Compound & Space group & Functional & Remark & Mixing energy relative to Cs$_2$AgSbCl$_6$ and K$_2$AgSbCl$_6$ in the Fm$\bar{3}$m structure [meV per atom] \\
\hline
CsKAgSbCl$_6$ & No. 216 & revPBE+D3(BJ) & doubtful: the cell and its end members may not have kept one structure & 0.885 \\